Calculated properties

* Ag2PbO2 [C2/c], -1.5% biaxial strain in the (001) plane: CHGNet 0.3.0 (machine-learned potential) strain energy per atom 0.796 meV per atom, average in-plane normal stress (+ tensile, − compressive) -0.440 GPa
* ordered Cd₀.₂₅Zn₀.₇₅S₀.₅Se₀.₅ [No. 156], (0001)-plane biaxial strain: -1.2%: SevenNet-l3i5 (machine-learned potential) strain energy per atom 2.153 meV per atom, average in-plane normal stress (+ tensile, − compressive) -1.253 GPa
* Al1 B1 N2 [No. 160], (0001)-plane biaxial strain: -1%: PBEsol strain energy per atom 3.162 meV per atom, average in-plane normal stress (+ tensile, − compressive) -6.053 GPa
* hexagonal boron nitride, (0001)-plane biaxial strain: +3%: rev-vdW-DF2 strain energy per atom 49.85 meV per atom, average in-plane normal stress (+ tensile, − compressive) 27.66 GPa
* titanium dioxide(B), uniaxially strained by +0.75% along [010]: Buckingham (force field) strain energy per atom 0.615 meV per atom, uniaxial stress σ (positive in tension) 2.181 GPa
* T′-lanthanum cuprate, [100]–[001] shear strain: +2.25%: optB88-vdW strain energy per atom 1.006 meV per atom, tangential stress 1.050 GPa
* Nb1 O8 Ti1 V2 [No. 6], uniaxially strained by -1.5% along [001]: PET-OMat-S (machine-learned potential) (remark: doubtful: it relaxed to a cell whose proportions differ from the given one's by over 8%) strain energy per atom 0.380 meV per atom, uniaxial stress σ (positive in tension) -0.453 GPa
* Li2 O2 Ta1 [No. 164], [010]–[100] shear strain: +3%: PET-OMAD-S (machine-learned potential) strain energy per atom 0.888 meV per atom, tangential stress 1.077 GPa
* ordered Hf₀.₅Zr₀.₅N [No. 59], under biaxial strain of +2% in the (001) plane, other dimensions fixed: SevenNet-0 (machine-learned potential) strain energy per atom 17.33 meV per atom, average in-plane normal stress (+ tensile, − compressive) 11.11 GPa
* ordered Hf₀.₅Zr₀.₂₅Ti₀.₂₅O₂ [No. 6], (010)-plane biaxial strain: +1.5%: SevenNet-0+D3(BJ) (machine-learned potential) strain energy per atom 4.424 meV per atom, average in-plane normal stress (+ tensile, − compressive) 4.089 GPa
* kesterite-type CZTS, (001)-plane biaxial strain: +3%: r²SCAN strain energy per atom 8.714 meV per atom, average in-plane normal stress (+ tensile, − compressive) 2.355 GPa
* Sc2AlN3 [P-3m1], +3% uniaxial strain along [1-100]: MACE-MPA-0 (machine-learned potential) strain energy per atom 9.561 meV per atom, uniaxial stress σ (positive in tension) 9.493 GPa
* MgSO4 [Cmcm], +2.4% uniaxial strain along [010], other dimensions held: PET-OMat-S (machine-learned potential) strain energy per atom 2.626 meV per atom, uniaxial stress σ (positive in tension) 3.021 GPa
* Cu2O [Pn-3m], +3% uniaxial strain along [111]: PBEsol strain energy per atom 0.219 meV per atom, uniaxial stress σ (positive in tension) 0.136 GPa
* ordered Mg₀.₂₅Cd₀.₂₅Zn₀.₅Se [No. 6], under biaxial strain of +1.6% in the (001) plane, other dimensions fixed: PET-MAD-S 1.6+D3(BJ) (machine-learned potential) strain energy per atom 4.797 meV per atom, average in-plane normal stress (+ tensile, − compressive) 1.911 GPa
* O8 Sc1 Si2 Ta1 [No. 119], (110)-plane biaxial strain: +0.75%: PBEsol strain energy per atom 1.290 meV per atom, average in-plane normal stress (+ tensile, − compressive) 2.666 GPa